Compound; Space group; Case; Method; Result
α-Sn; Fd-3m; +1.5% uniaxial strain along [111]; GFN1-xTB (tight binding); "energy relative to the unstrained cell 1.787 meV/atom; uniaxial stress, positive in tension 1.120 GPa"
rhombohedral MgBi2TiO6; R3; +0.8% equibiaxial strain in (0001); RPBE; mean electron mass 0.93 electron masses
trigonal LaLuAl2O6; P-3m1; -; PBE; energy of formation -3.13 eV per atom
monoclinic RbGdZnF6; P2_1/m; -; PBE+U; net moment 0.78 μB per atom